Cr(SH)S (space group Pnma) by r²SCAN → CBM effective mass 0.54 mₑ
AgZn2AlO4 (space group I-42m) by r²SCAN → CBM effective mass 0.28 mₑ
GaSe (space group C2/m) by r2SCAN+rVV10 → CBM effective mass 0.24 mₑ; vs experiment: GaSe (phase not stated): electron mass = 0.5 m_e (in the basal plane, indirect-gap conduction band minimum)
YSiTe3 (space group P-31m) by r2SCAN+rVV10 → CBM effective mass 0.49 mₑ